Simulation summary

Compound  Symmetry  Method  Energy of mixing from SnGe and SnC in the F-43m structure [meV/atom]
Sn2GeC  P-4m2  SevenNet-l3i5 (machine-learned potential)  208.6